Computed values

Within r²SCAN with HSE06 band edges, Cu on Ga2AsP(001) (remark: this method failed a lab check: a barrier's change between two contacts on one III–V crystal; this method failed a lab check: a barrier's change between two nitrides or other such compounds on Si or Ge) is found to have a Schottky barrier Φn of 1.09 eV and a Schottky barrier Φp of 0.72 eV.
ScAu in contact with AlN(10-10) was studied in r²SCAN with HSE06 band edges (remark: this method failed its lab check), where its Schottky barrier Φn equals 2.85 eV and its Schottky barrier Φp equals 2.76 eV.
F-43m GaAs(110) on F-43m AlP(110) was studied in DFT-HSE06, where its valence band offset (film relative to the substrate) equals 1.09 eV.
Within r²SCAN+rVV10, Im-3m Mo(111) on Pmn21 Cu2HgSiSe4(010) is found to have a shortest film–substrate distance of 2.42 Å and an interface dipole of -0.84 eV.
Within r²SCAN+rVV10 with HSE06 band edges, Fm-3m K2PtCl6(100) on Pmn21 Cu2CdSiSe4(110) is found to have a valence band offset (film relative to the substrate) of -2.22 eV and a conduction band offset (film relative to the substrate) of -0.87 eV.
Within dielectric-dependent PBE0, the Zr₀.₉Al₀.₁O₁.₉₅–3C-SiC interface (remark: a learned potential made the glass; this method failed its lab check) is found to have a computed electronic band gap of the insulating layer of 5.645 eV.
N substituting for Ge or Si at the Si/Si₀.₇₅Ge₀.₂₅(001) interface (incorporated dose: 1.66x10^14 at/cm2) was studied in DFT-HSE06 (remark: another sort of site lies lower; the alloy is an ordered stand-in; a nearly equal site gives another shift), where its interfacial segregation energy relative to bulk Si₀.₇₅Ge₀.₂₅ equals -0.02 eV, its ΔE_seg (bulk Si → interface) equals -0.12 eV, its dopant energy in bulk Si relative to bulk Si₀.₇₅Ge₀.₂₅ equals 0.11 eV and its change in band lineup (Si minus Si₀.₇₅Ge₀.₂₅) equals -0.05 eV.
La on N-terminated diamond(001) was studied in DFT-r2SCAN, where its interfacial energy σ equals 0.65 J/m^2.
Within r²SCAN+rVV10, VN(100) deposited on InSb(100) (remark: this method failed a lab check: work of separation) is found to have an ideal work of separation (W_sep) of 0.78 J/m^2.
Within r²SCAN+rVV10 with HSE06 band edges, Cs₂Se₃(010)/BaWO₄(001) is found to have a valence band offset (film relative to the substrate) of 3.90 eV and a conduction band offset (film relative to the substrate) of -0.68 eV.
NiAl(110) on a Ta-terminated TaN(10−11) (tungsten carbide type) substrate was studied in r²SCAN+rVV10, where its separation work equals 3.53 J/m^2, its work of adhesion (limited to the metal's work of cohesion) equals 3.53 J/m^2, its contact angle θ equals 40 degrees and its equilibrium interfacial distance d0 equals 2.31 Å.
Ibam Ba2ZnAs2(010) on P2/c ScNbO4(11-1) was studied in r²SCAN+rVV10, where its ideal work of separation (W_sep) equals 0.74 J/m^2, its shortest film–substrate distance equals 2.62 Å and its interface dipole equals -1.54 eV.